DFT results

Compound  Space group  Functional  Largest spin moment on one atom [μB]
trigonal Sr2GeCrO6  P-3m1, No. 164  HSE03  1.789